Calculated properties

Calculations on substitutional Mn on the Cu site in SnCoCu2S4 [I-42m] (1 out of 8) with vdW-DF-cx (remark: doubtful: the moment doesn't fit the electron count, so bands are partly filled on this k-mesh) yield a calculated electronic gap between occupied and empty levels of 0.000 eV. Calculations on a (110)-oriented surface of Al3Ru2 [I4/mmm] (4.3-Å-thick slab) with optB88-vdW (remark: doubtful: it includes the strain energy of another functional's geometry) yield a surface energy of 2.2 J m-2. With v2-sregTM, we obtain for VW3S5Se3 [P3m1] a DOS within ~0.4 eV of EF of 0.145 states/eV per atom, a spin polarization around the Fermi energy of -26.80 % and a largest local magnetic moment (spin contribution) of 0.849 μB. With DFT-PBEsol, we obtain for a (001)-oriented surface of Sn2Cu [Pnma] (11.7-Å-thick slab) (remark: doubtful) a DOS within ~0.2 eV of EF of 0.478 states/eV per atom. With DFT-r2SCAN, we obtain for substitutional S on the Sb site in MnLiSb [P4/nmm] (1 out of 8) a substitutional energy of -0.5 eV. With DFT-r2SCAN, we obtain for substitutional Sn on the Ga site in Ga2CuIr2MnTi2 [P-4m2] (1 out of 8) a unit-cell parameter a of 4.252 Å, a c lattice constant of 6.115 Å, a ⟨d⟩ from the doped site to its 8 NNs of 2.679 Å and a ΔV_atom/V_atom of 1.486 %. Calculations on substitutional Sn on the Ti site in TiScMgS4 [Imma] (1 out of 4) with DFT-HSE06 yield a DOS within ~0.4 eV of EF of 0.053 states/eV per atom, a spin polarization around the Fermi energy of 40.35 %, a total magnetization of the cell of 2.023 μB and a largest local magnetic moment (spin contribution) of 0.884 μB. Calculations on substitutional Al on the Ge site in GaMnGe [P4/nmm] (1 out of 8) with DFT-r2SCAN (remark: doubtful: the cells may be in different spin or electronic states, so their differences needn't come from the stated change) yield a unit-cell parameter a of 3.906 Å, a c lattice constant of 5.920 Å, a ⟨d⟩ from the doped site to its 9 NNs of 2.634 Å and a ΔV_atom/V_atom of -5.957 %. Calculations on substitutional Tl on the In site in In2Y6N [Fm-3m] (1 out of 8) with optB88-vdW (remark: doubtful) yield a DOS within ~0.4 eV of EF of 0.738 states/eV per atom. With vdW-DF-cx, we obtain for a (100)-oriented surface of PdCa2H4 [I4/mmm] (3.5-Å-thick slab) a calculated E_gap of 1.4 eV. With rMS-RPBEl, we obtain for Au substituting for Ag in Ca2Ag [I4/mmm] (1 in 9) a DOS within ~0.4 eV of EF of 0.797 states/eV per atom. Calculations on substitutional Zr on the Sc site (site 1 of 3) in Pt2Sc3Mg [Pmc21] (1 out of 12) with DFT-r2SCAN yield a DOS within ~0.4 eV of EF of 0.761 states/eV per atom. Calculations on a (100)-oriented surface of Rh2LaP2 [I4/mmm] (6.2-Å-thick slab) with DFT-r2SCAN yield a WF of 4.1 eV. Calculations on a (10-10)-oriented surface of Ir3Mo [P63/mmc] (9.5-Å-thick slab) with DFT-r2SCAN yield a surface energy of 3.0 J m-2. With SOGGA, we obtain for RbKCdO2 [I4mm] an electron effective mass m* of 0.63 m₀. Calculations on a (11-20)-oriented surface of Zn2Ag2SrBa [P-3m1] (4.6-Å-thick slab) with optB88-vdW yield a WF of 2.6 eV. With HSE06+D3(BJ), we obtain for SbSe [C2/m] (remark: doubtful: it includes the strain energy of another functional's geometry) a formation energy per atom of -0.1 eV/atom. Calculations on a (100)-oriented surface of B3N2As [I-4m2] (7.1-Å-thick slab) with PET-MAD-S 1.6+D3(BJ) (machine-learned potential) yield a surface energy of 0.8 J m-2. With SevenNet-l3i5 (machine-learned potential), we obtain for substitutional S on the O site in anti-CdI2-type Ti2O [P-3m1] (1 out of 9) a substitutional energy of 3.4 eV. With DFT-r2SCAN, we obtain for the (10-11) surface of Pd2Te3 [R-3c] (11.5 Å film) a DOS within ~0.2 eV of EF of 0.497 states/eV per atom. Calculations on Sr substituting for Ca in Ca2PtZn3Ga4 [P-4m2] (1 in 8) with DFT-PBEsol (remark: doubtful) yield a DOS within ~0.4 eV of EF of 0.392 states/eV per atom. Calculations on a (001)-oriented surface of Cu2Mg2Ca [C2/m] (10.0-Å-thick slab) with DFT-PBEsol yield a DOS within ~0.2 eV of EF of 0.457 states/eV per atom. Calculations on the (001) surface of Ta2Ru [I4/mmm] (14.5 Å film) with PET-MAD-S 1.6 (machine-learned potential) yield a surface energy of 4.0 J m-2. With r²SCAN+rVV10, we obtain for a (110)-oriented surface of Cu3NiCo [I4mm] (5.3-Å-thick slab) a calculated E_gap of 0.0 eV.